| Crystal | Theory | Remark | Result |
|---|---|---|---|
| Ti$_2$AlC(0001) with a W$_5$Si$_3$(101) overlayer | r²SCAN+rVV10 | - | work of interfacial separation 4.63 J m⁻²; shortest distance across the interface 2.47 angstrom; ΔΦ (W$_5$Si$_3$ relative to Ti$_2$AlC) 0.00186 eV |
| ZnO(11$\bar{2}$0) with a ZrCl$_2$(0001) overlayer, coincidence cell 3 | r²SCAN+rVV10 | - | work of interfacial separation 0.312 J m⁻²; shortest distance across the interface 3.05 angstrom; interface dipole Δ -0.329 eV |
| KMgF$_3$(110) with a trigonal Si$_3$N$_4$(10$\bar{1}$0) overlayer | r²SCAN+rVV10 | - | work of interfacial separation 2.18 J m⁻²; shortest distance across the interface 1.63 angstrom; interface dipole Δ 1.81 eV |
| Cu(100) with a Bi$_2$Ru$_2$O$_7$(100) overlayer, coincidence cell 2 | r²SCAN+rVV10 | - | work of interfacial separation 1.37 J m⁻²; shortest distance across the interface 1.95 angstrom; ΔΦ (Bi$_2$Ru$_2$O$_7$ relative to Cu) -0.743 eV |
| MoSe$_2$(0001) with a Cu$_2$CdGeSe$_4$(001) overlayer | r²SCAN+rVV10 | - | work of interfacial separation 0.343 J m⁻²; shortest distance across the interface 2.54 angstrom; interface dipole Δ 0.292 eV |
| monoclinic Ga$_2$O$_3$(100) with a hexagonal BN(0001) overlayer | r²SCAN+rVV10 | - | work of interfacial separation 0.389 J m⁻²; shortest distance across the interface 2.99 angstrom; interface dipole Δ -0.283 eV |
| tetragonal CaO2(001)/tetragonal K2PtCl4(001) junction | r²SCAN+rVV10 | - | work of interfacial separation 0.231 J m⁻²; shortest distance across the interface 2.59 angstrom; interface dipole Δ 1.41 eV |
| SrTiN$_2$(001) with a cubic CsPbBr$_3$(100) overlayer | r²SCAN+rVV10 | - | work of interfacial separation 0.676 J m⁻²; shortest distance across the interface 2.34 angstrom; interface dipole Δ 2.32 eV |
| Ba$_2$ZrO$_4$(001) with a tetragonal BaTiO$_3$(110) overlayer | r²SCAN+rVV10 | - | work of interfacial separation 0.714 J m⁻²; shortest distance across the interface 2.53 angstrom; interface dipole Δ 1.13 eV |
| CaMg$_2$As$_2$(10$\bar{1}$1) with a LaSe(100) overlayer | r²SCAN+rVV10 | this method failed a lab check: work of separation | work of interfacial separation 0.819 J m⁻² |
| P3121 BaZnO2(0001) on P-3m1 BaMg2P2(0001) | r²SCAN+rVV10 | - | work of interfacial separation 1.86 J m⁻²; shortest distance across the interface 1.88 angstrom; interface dipole Δ -0.306 eV |
| rhombohedral Ga$_2$O$_3$(01$\bar{1}$2) with a BiGaO$_3$(010) overlayer, coincidence cell 2 | r²SCAN+rVV10 | - | work of interfacial separation 0.641 J m⁻²; shortest distance across the interface 2.04 angstrom; interface dipole Δ -1.58 eV |
| SnSb$_2$Te$_4$(0001) with an YOF(0001) overlayer | r²SCAN+rVV10 | - | work of interfacial separation 0.235 J m⁻²; shortest distance across the interface 3.18 angstrom; interface dipole Δ 0.0157 eV |
| LaTaO$_4$(100) with an YGe(001) overlayer | r²SCAN+rVV10 | this method failed a lab check: work of separation | work of interfacial separation 1.30 J m⁻² |
| Bi$_{12}$GeO$_{20}$(100) with an Ag(111) overlayer, coincidence cell 3 | r²SCAN+rVV10 | this method failed a lab check: work of separation | work of interfacial separation 0.704 J m⁻² |
| GaF$_3$(10$\bar{1}$4) with a Si$_2$CN$_4$(100) overlayer | r²SCAN+rVV10 | - | work of interfacial separation 1.56 J m⁻²; shortest distance across the interface 1.61 angstrom; interface dipole Δ -1.32 eV |